Crystal; Space group; Case; Method; Remark; Result
cadmium zinc bismuth antimonide (CdZn2BiSb); No. 156; 3 + 3 superlattice; HSE; doubtful: it includes the strain energy of another functional's geometry; formation enthalpy 0.02 eV/atom
CGe2Si2Sn; No. 7; 2 + 2 superlattice; r²SCAN; -; volume 19.3 Å3/atom
Ti2MgZnGa2; P-6m2; 1 + 1 superlattice; GGA-PBEsol; -; volume 15.7 Å3/atom
Pd-Au compound PdAu4; No. 71; -; r2SCAN+rVV10; doubtful: it includes the strain energy of another functional's geometry; formation enthalpy -0.06 eV/atom